Simulation summary

Crystal & Symmetry & System & Theory & Remark & A_iso(⁶⁹Ga) [MHz] & Ga-69 dipolar hyperfine constant A_dip (A∥ = A_iso + 2A_dip) [MHz] \\
\hline
wurtzite GaN & P63mc & As on N's site next to Zn on Ga's site, charge 0, spin 1/2, about Cs symmetry, nucleus: Ga with 3 N at 1.92 to 1.93 Å and 1 As at 2.29 Å, 2.29 Å from the atom with the most spin & r2SCAN on HSE06 geometries & the isotropic part lacks core polarization; in a test radical the isotropic part was over 25% off the all-electron value & -41.1 & 2.89 \\